Computed values

IrPtSi [F-43m], (110) face, 8.0 Å thick layer; HSE06 hybrid DFT; density of states within about 0.2 eV of the Fermi level: 0.384 states/eV per atom
YCu4Al2 [I4/mmm], (101) face, 4.0 Å thick layer; vdW-DF3-opt2; density of states within about 0.2 eV of the Fermi level: 0.598 states/eV per atom
Hf3ZrC2Sn2 [P3m1], (11-20) face, 5.0 Å thick layer; HSE06 hybrid DFT (remark: doubtful); density of states within about 0.2 eV of the Fermi level: 0.440 states/eV per atom
Ta8Rh [I4/mmm], (110) face, 13.6 Å thick layer; r²SCAN+SOC; density of states within about 0.2 eV of the Fermi level: 0.921 states/eV per atom
MgZrRuRh [F-43m]; HSE06 hybrid DFT; density of states within about 0.2 eV of the Fermi level: 0.459 states/eV per atom; mean Fermi velocity: 6.931 10⁵ m/s
ScPdGa [P-6m2], (11-20) face, 13.1 Å thick layer; HSEsol; density of states within about 0.2 eV of the Fermi level: 0.455 states/eV per atom
PtNi4Cu4 [I4/mmm], (100) face, 3.8 Å thick layer; r2SCAN meta-GGA; density of states within about 0.2 eV of the Fermi level: 0.615 states/eV per atom; largest spin moment on one atom: 0.881 μB
MgYRh4Sb2 [R-3m], (11-20) face, 11.1 Å thick layer; DFT (PBEsol); density of states within about 0.2 eV of the Fermi level: 0.612 states/eV per atom
Zr8Si [I4/mmm], (001) face, 8.4 Å thick layer; r2SCAN meta-GGA; density of states within about 0.2 eV of the Fermi level: 1.302 states/eV per atom
BaPtNiAl5 [Imm2], (100) face, 8.2 Å thick layer; mBEEF; density of states within about 0.2 eV of the Fermi level: 0.558 states/eV per atom
Rh2In2Sn [P4/mbm]; DFT (PBEsol); density of states within about 0.2 eV of the Fermi level: 0.454 states/eV per atom; shear modulus (Hill average): 38.29 GPa; Young's modulus (Hill average): 104.8 GPa; elastic constant C11: 175.4 GPa; elastic constant C12: 128.1 GPa; elastic constant C13: 119.0 GPa
Mg4Pd5Au [P4/mmm], (110) surface, 9.1 Å film; AM05 (remark: doubtful); density of states within about 0.2 eV of the Fermi level: 0.372 states/eV per atom